ωB97X-D3(BJ) gives gaseous SiCl3(NSi2H6)⁺ (doublet, cation of: trichloro(disilylamino)silane) a Hirshfeld spin population on the disilylamido ligand of 0.90.